An O atom (bonded to 1 In, 1 Ga and 1 Zn; 3.14 Å from the defect) at interstitial H (charge -1; as H on metal; nearest metals Ga at 1.5 Å, Ga at 2.4 Å, Ga at 2.8 Å, Ga at 3.1 Å and Ga at 3.3 Å) in amorphous In-Ga-Zn oxide (In:Ga:Zn = 2:3:1) was studied in r²SCAN (remark: such values missed their lab check; a learned potential made the glass; usually not the lowest form at this charge; includes a lasting rearrangement of the glass; the sign means little, as η is near 1), where its NQCC C_Q for ¹⁷O equals 3.34 MHz and its EFG asymmetry parameter η equals 0.97.
the Co(CO)4 + CF3 dissociation channel of the isolated Co(CF3)(CO)4 molecule was studied in B2GP-PLYP-D3(BJ)//ωB97X-D3(BJ) (remark: not checked against measurements; the double hybrid and the other functionals disagree; spin-contaminated), where its D_0 equals 3.01 eV.
Within HSE, substitutional N on an O site near the amorphous Al2O3/amorphous InGa3Zn2O8 interface (interface 1, depth 1.8 Å into a-Al2O3, CN(Al) = 2, CN(Ga) = 1) (remark: one site in one model; includes a wider rearrangement of the stack; not converged with the cell's size; this method missed its lab check; includes rebonding) is found to have a charge transition level above the a-InGa3Zn2O8 VBM for +3 → +2, at the fixed geometry of the initial charge state of 3.00 eV, a Franck-Condon shift in the final state of the +3 → +2 charge transition of 1.86 eV and a configuration coordinate displacement ΔQ for the +3/+2 transition of 13.9 amu^½ Å.
A Cl atom (bonded to Al of the surface) of the adsorbed product of the step BCl3 → BCl2* + Cl* on pristine (0001) facet of α-phase Al2O3 (adsorbed at a surface density of 0.73 × 10¹⁴ per cm²) was studied in HSE06 ΔSCF on r2SCAN+rVV10 geometries (remark: not checked against measurements; the product may have lower forms), where its Cl 2p3/2 binding energy minus that of Cl bonded to B in gaseous BCl3 equals -3.71 eV.
Within PBEsol on HSE06 geometries, Al on Si's site next to Sn on Si's site in α-quartz SiO2 (P3221) (charge 0, spin 1/2, about C1 symmetry, nucleus: Si with 4 O at 1.61 to 1.62 Å, 3.68 Å from the atom with the most spin) (remark: HSE06, which gave the structure, may spread the hole too far; the isotropic part lacks core polarization) is found to have a ²⁹Si isotropic hf coupling (A_xx + A_yy + A_zz)/3 of 11.7 MHz and a ²⁹Si anisotropic hyperfine parameter b (with A∥ = a + 2b) of -0.67 MHz.
Within HSE, an yttrium atom occupying a hafnium lattice site neighboring a tin atom occupying a hafnium lattice site in monoclinic hafnium oxide (charge +1, spin 1, about C1 symmetry, nucleus: Hf with 7 O at 2.01 to 2.34 Å, 3.8 Å from the atom with the most spin) is found to have a local spin population from Voronoi analysis of -0.016 electrons, a net s-electron spin within the atom's projector augmented-wave sphere of -0.001 electrons, a p-projected spin magnetization within the atom's PAW sphere of -0.001 electrons and an integrated d spin density inside the atomic PAW sphere of -0.016 electrons.
A boron vacancy neighboring a carbon atom occupying a nitrogen lattice site in c-boron nitride (charge -1, spin 1/2, about Cs symmetry, nucleus: B with 4 N at 1.52 to 1.59 Å, 1.52 Å from the atom with the most spin, mean of 2 alike, the lower in isotropic coupling's size of 2 such) was studied in r2SCAN on HSE06 geometries, where its ¹¹B quadrupolar coupling constant C_Q equals -0.57 MHz and its local spin population from Voronoi analysis equals -0.002 electrons.
Within r2SCAN-D4//ωB97X-D3(BJ), the gas-phase ligand exchange AlH(CH3CH(CH3)O)(CH3) + SiH4 → AlH2(CH3CH(CH3)O) + SiH3CH3 (remark: not checked against measurements) is found to have a H(TS) − H(separated reactants) at 298 K on the singlet (S = 0) surface of 92.9 kJ mol⁻¹.
an antipolar o-Hf0.5Zr0.5O2 (100) film (Pbca, freestanding, 6 cation layers thick) (indexed with a = 10.0 Å, b = 5.2 Å, c = 5.1 Å, alternating Hf/Zr layers, coverage of 2 HF per 27 Å² surface cell on each side) was studied in r2SCAN+rVV10 (remark: not checked against measurements), where its average Bader charge per cation in cation layer 1 from each surface, both sides averaged equals 2.71 e, its average Bader charge per cation in cation layer 2 from each surface, both sides averaged equals 2.67 e and its average Bader charge per cation in cation layer 3 from each surface, both sides averaged equals 2.67 e.
Within G0W0@ωB97X-D3(BJ)//ωB97X-D3(BJ), gaseous Si(tBu)F2 (name: (tert-butyl)difluorosilicon) (remark: not checked against measurements) is found to have an IE of occupied level 1, numbered from the top with degenerate levels merged of 8.7 eV, an IE of occupied level 2, numbered from the top with degenerate levels merged of 11.1 eV, an IE of occupied level 3, numbered from the top with degenerate levels merged of 11.8 eV, an IE of occupied level 4, numbered from the top with degenerate levels merged of 12.4 eV, an IE of occupied level 5, numbered from the top with degenerate levels merged of 13.6 eV and an IE of occupied level 6, numbered from the top with degenerate levels merged of 14.1 eV.
an excess boron atom in a-WSi2 (mean across simulation boxes, uncorrected for zero-point motion) was studied in RPBE on rescaled r2SCAN geometries (remark: not checked against measurements; a site's energy may be too low, if the glass itself settled; the glass itself settled at a site, which makes this unsure; a most stable site has a host atom moved to another place, and a lower one may have been missed; a learned potential made the glass), where its solution energy per solute atom at the energetically preferred site, with respect to α-rhombohedral boron equals -0.11 eV.
Within r2SCAN+rVV10, the reaction Te(C2H5)2(g) → TeC2H5* + C2H5* (dissociative adsorption; TeC2H5 goes to the As atom and C2H5 to the Al atom) at two bonded surface atoms (bare Al and bare As) on clean AlAs(110) (1.36 nm² cell) is found to have a saddle-point distance R(Te···As) of the bond formed in the reaction of 3.21 Å, a saddle-point distance R(C···Al) of the bond formed in the reaction of 2.12 Å and a TS bond length of the scissile Te-C bond of 2.99 Å.